| Formula | Space group | Functional | Spin polarisation in the vicinity of the Fermi level [%] | Largest on-site spin moment [Bohr magnetons] |
|---|---|---|---|---|
| Cs<sub>2</sub>KVBr<sub>6</sub> | No. 225 | LDA | 100 | 1.805 |